Computed values

| Compound | Space group | Functional | Result |
|---|---|---|---|
| tetragonal BiMnBaF | P4/nmm | r2SCAN+rVV10 | C11 90.8 GPa; C12 20.2 GPa; C13 35.1 GPa; C33 51.6 GPa; C44 33.5 GPa; C66 23.3 GPa |
| orthorhombic BiInTi | Fddd | r2SCAN meta-GGA | unsigned quadrupole coupling constant (QCC) of In 536 MHz; highest zero-field quadrupole resonance frequency of the In nuclei 83.3 MHz; zz component of the Bi electric-field-gradient tensor in its principal axis system -60.3 ×10²¹ V/m²; EFG asymmetry (Bi) 0.60; unsigned quadrupole coupling constant (QCC) of Bi 616 MHz; highest zero-field quadrupole resonance frequency of the Bi nuclei 99.6 MHz |